the reaction Pt(MeCp)* + H* → Pt* + MeCpH* on Si-terminated PtSi(011) (axes b < a < c) (MeCpH: 1-methylcyclopentadiene) was studied in optB88-vdW//rev-vdW-DF2 (remark: the same calculation in rev-vdW-DF2 missed its lab check; the saddle is only one stage's, and another may be higher; DFT didn't follow the whole path; the saddle is mainly another motion than the bond's breaking), where its reaction barrier referenced to the separately adsorbed reactants equals 1.60 eV. Within RPBE ΔSCF on r²SCAN+rVV10 geometries, an F atom (bonded to Ta of the surface; F-surface Ta 1.88 Å) of reacted hexafluorobutadiene (split into C4F2 (on N and Ta) and 4 × F (on Ta)) on bare cubic TaN(100), distorted (coverage 0.65 per nm²) (remark: not checked against measurements; the thin slab distorts; the surface is metastable, as it has a lower form; the slab is probably too thin, so it may be 0.4 eV off; other products may be lower) is found to have a ΔEB(F 1s) vs. C4F6(g) (F bound to C, 1.31 Å from its heavy neighbor) after adding the work function Φ of the adsorbate-free surface of -6.77 eV. the Mo/MoO2/Mo sandwich with bcc (110) leads and ~7 Å of melt-quenched MoO2 (the lowest in energy of 3 small samples, listed from the bottom up, close-packed rows parallel) was studied in PBEsol (remark: the same calculation in r2SCAN missed its lab check; a learned potential made the glass; the film has reacted with the leads), where its unrelaxed work of separation at the weakest rigid cut equals 2.08 J m-2, its relaxed W_sep at the weakest rigid cut equals 1.07 J m-2, its unrelaxed work of separation of the lower Mo/MoO2 interface equals 5.84 J m-2 and its rigid W_sep of the interface between MoO2 and upper Mo equals 6.50 J m-2. A Si atom (in a molecule with no bond to the surface; bonded to 2 H and 2 N) of intact adsorbed SiH2(NEt2)2 on α-cristobalite SiO2 (101) with silanol number αOH = 4.9 nm⁻² (single silanols) (coverage 0.61 per nm²) was studied in r²SCAN ΔSCF on r²SCAN+rVV10 geometries (remark: not checked against measurements), where its core-level Si 2p3/2 binding-energy shift (relative to Si bonded to 2 H and 2 N in gaseous SiH2(NEt2)2) equals 0.47 eV, its initial-state part of the Si 2p3/2 shift (relative to Si bonded to 2 H and 2 N in gaseous SiH2(NEt2)2) equals 1.17 eV and its final-state (screening) part of the Si 2p3/2 shift (relative to Si bonded to 2 H and 2 N in gaseous SiH2(NEt2)2) equals -0.70 eV. Within CCSD(T)//ωB97X-D3(BJ), the gas-phase dissociative ionization e⁻ + BMe2I → BMeI + CH3⁺ + 2 e⁻ (remark: not checked against measurements) is found to have a thermodynamic energy threshold E_thr at 0 K of 14.20 eV. aqueous Si-N bond rupture in the Si(OSiH3)(NH2)2-NHSiH3 cluster model of Si oxynitride with HF and H3O⁺ as co-reactants (3 further explicit waters, etchant at 1 mol/L, its parts already together, associative path) was studied in LC-ωPBE-D3(BJ)/SMD//B3LYP-D4 (remark: this method missed its lab check; in ωB97M-V/SMD it lies below a neighboring minimum, so is no barrier from that side), where its relative Gibbs energy of TS2 (2 H transfers, 25 °C, separated reactants = 0) equals -55.9 kJ/mol and its ΔG(isolated reactants → H-transfer TS4) at 25 °C equals -82.7 kJ/mol. Within DD-PBE0 on r²SCAN geometries, an excess Ge atom dissolved in fluorosilicate glass (SiOF) at 7% F (charge +2, Fermi level at mid-gap, mean over cells' lowest sites) (remark: not checked against measurements; the glass is a bond-switching model) is found to have a dissolution energy with respect to a free Ge atom of -0.58 eV. Within transition-state theory on PBE0-D3(BJ), the gas-phase reaction Si(OMe)3(OEt) → Si(OH)(OMe)3 + C2H4 (remark: not checked against measurements) is found to have a lg(k∞/s⁻¹) at T = 200 °C of -15.3, a lg(k∞/s⁻¹) at T = 300 °C of -10.2 and a lg(k∞/s⁻¹) at T = 400 °C of -6.7. Within rev-vdW-DF2, MoO2Br2 adsorbed on the Mo(110) surface precovered with 3.6 × 10^14 C2H5/cm² (1.12 nm² cell) (remark: the layer rearranges into a higher form than its reference, and a lower one may exist) is found to have a nearest-neighbour distance from adsorbate Mo to surface Mo of 2.33 Å, a shortest Br–Mo bond length between adsorbate and surface of 2.75 Å, a shortest O–Mo bond length between adsorbate and surface of 2.04 Å, a d_max(Mo-Br) within the adsorbate of 2.68 Å and a d_max(Mo-O) within the adsorbate of 1.98 Å. Within r²SCAN + a Boltzmann size-effect model, Cu2TiAl [Fm-3m] ((110) top surface, current along [1-10], single crystal with fully diffuse surfaces) (remark: not checked against measurements; its bulk resistivity comes from a calculation that missed its lab check) is found to have a film resistivity ρ at t = 5 nm, T = 295 K of 28.5 μΩ-cm, a film resistivity ρ at t = 10 nm, T = 295 K of 21.9 μΩ-cm and a film resistivity ρ at t = 20 nm, T = 295 K of 18.4 μΩ-cm. Within r2SCAN, the fcc Ir(111)/Ir(111) interface with 12.1 × 10¹⁴ F atoms/cm² between the two sides (listed from the bottom up, close-packed rows parallel, the two leads twinned) (remark: an idealized interface) is found to have a mean Bader charge of the interlayer's F atoms of -0.63 e and a minimum F-Ir distance of 2.07 Å. gaseous Hf(MeCp)Et3 was studied in PBE0-D3(BJ), where its smallest Hf-C interatomic distance, central atom to ligand equals 2.223 Å, its maximum centre–ligand Hf–C bond distance equals 2.511 Å, its partial charge on the central Hf from IAO population analysis equals 1.43 e and its net Bader charge on the Hf center equals 2.24 e. An O atom (neighbours Ga at 1.82 Å (which has 4 O), Zn at 2.02 Å (5 O), In at 2.14 Å (6 O); 2.63 Å from the defect) at an O vacancy holding one H (charge -1; as H on metal; the missing O was bonded to 1 In, 1 Ga and 1 Zn; nearest metals Zn at 1.9 Å, In at 2.2 Å, Ga at 2.4 Å, Ga at 3.0 Å and Ga at 3.4 Å) in amorphous In-Ga-Zn-O (In:Ga:Zn = 2:1:1) was studied in LAK ΔSCF on r²SCAN geometries (remark: not checked against measurements; a learned potential made the glass; metals trap two of the electrons, and in HSE06 such forms are almost never as stable as charge +1; includes a lasting rearrangement of the glass; without the cell's charged background, about 0.2 eV higher per unit of positive charge), where its EB(O 1s) − ⟨EB(O 1s, defect-free film)⟩ equals -0.15 eV. *CH3C(CH2)CH3 → *CH3C(CH2)CH2 + *H over Ru(0001) was studied in harmonic transition-state theory on optB88-vdW//rev-vdW-DF2 (remark: the same calculation in rev-vdW-DF2 missed its lab check on barriers), where its log10 of the forward rate constant in s⁻¹ at 200 °C equals 7.6, its log10 of the forward rate constant in s⁻¹ at 300 °C equals 8.6, its log10 of the forward rate constant in s⁻¹ at 400 °C equals 9.3, its log10 of the reverse rate coefficient in s⁻¹ per surface site at 300 °C, for unit coverages of the reacting species equals 4.6 and its log10 of the reactive sticking probability at 300 °C equals 0.0. Within PBE0-D3(BJ)//ωB97X-D3(BJ), the H⁻ + TaO2⁺ ion-pair channel of gas-phase TaO2H under electron impact (remark: not checked against measurements) is found to have a thermodynamic energy threshold E_thr at 0 K of 11.03 eV. Pca2₁ HfO2 ((001) film at -2% biaxial strain, lowest unconstrained path found for polarization reversal in 32 formula units) was studied in r²SCAN+rVV10 (remark: not checked against measurements), where its ferroelectric switching barrier equals 33.2 meV per formula unit.